First-principles data

cubic AcCoSi (P213) was studied in DFT (r2SCAN) (remark: the crystal is unstable), where its driving force (−ΔE) for reaction with solid copper equals 0.25 eV per Cu atom. trigonal CsScHf3Zr8N16 (P-3m1) was studied in DFT (r2SCAN) (remark: the crystal is unstable), where its driving force (−ΔE) for reaction with solid copper equals 0.08 eV per Cu atom. monoclinic Ta2N3F (P21) was studied in DFT (r2SCAN), where its driving force (−ΔE) for reaction with solid copper equals 0.00 eV per Cu atom and its first-stage gravimetric Cu uptake capacity equals 0.0 %. Within DFT (r2SCAN), monoclinic HfTa3N6 (P21/m) is found to have a driving force (−ΔE) for reaction with solid copper of 0.00 eV per Cu atom and a first-stage gravimetric Cu uptake capacity of 0.0 %. Within DFT (r2SCAN), trigonal Co3Si5P (P-3m1) (remark: the crystal is unstable) is found to have a driving force (−ΔE) for reaction with solid copper of 0.08 eV per Cu atom. Within DFT (r2SCAN), tetragonal NaTa2Mo2C4F (P4/nmm) is found to have a driving force (−ΔE) for reaction with solid copper of 0.00 eV per Cu atom and a first-stage gravimetric Cu uptake capacity of 0.0 %.